DFT results

Within transition-state theory on ωB97M-V//r²SCAN+rVV10, the reaction O-H* + Hf(MeCp)2Me2 → O-Hf(MeCp)2Me* + CH4 (Hf(MeCp)2Me2 = dimethylbis(methylcyclopentadienyl)hafnium) on amorphous HfO2 with 6.7 OH per nm² (1.19 nm² cell, gas at 10 Pa) (remark: r2SCAN+rVV10 missed its lab check on sticking probabilities; a higher saddle may lie on the way; an approximate top, which may be no true saddle; crowded by its periodic images; one patch of a glass that a learned potential made) is found to have an Arrhenius activation energy E_a with the adsorbed state as initial state, T = 250 °C of 1.06 eV and a log10 of the surface reaction rate constant relative to the adsorbed state, k in s⁻¹, T = 250 °C of 0.8.

Within transition-state theory on CCSD(T)//PBE0-D3(BJ), the gas-phase reaction La(NEt2)3 → LaH(NEt2)2 + EtN=CHMe (remark: not checked against measurements; the saddle lies below the separated products) is found to have a decadic logarithm of k∞ in s⁻¹ at a temperature of 200 °C of 0.9, a decadic logarithm of k∞ in s⁻¹ at a temperature of 300 °C of 4.4 and a decadic logarithm of k∞ in s⁻¹ at a temperature of 400 °C of 6.3.

the gas-phase reaction Ru(EtCp)2 + Si(NH2)4 → Ru(NHSi(NH2)3)(EtCp) + EtCpH (second reactant: a molecular model of an amino group; surface modeled: silicon nitride; EtCpH: 1-ethylcyclopentadiene) was studied in ωB97X-D3(BJ) (remark: the new group bends back onto the metal, which a surface may not allow), where its reaction entropy change ΔS at 298 K and a pressure of 1 bar equals 39.5 J/(mol K) and its change in zero-point energy on reaction equals -3.1 kJ mol⁻¹.

Within rev-vdW-DF2//r²SCAN+rVV10, the etch step (*Si)2(*SiBr)SiBr + H(g) → Si-H-Si, with the radical bridging the two atoms whose bond has parted (H• breaking the Si-Si dimer bond) on Br-terminated Si(100)-(2×1), one Br per dimer atom (A = 1.18 nm² per surface cell) (remark: not checked against measurements; its electronic state is in doubt) is found to have a reaction energy relative to the separated reactants of -1.06 eV.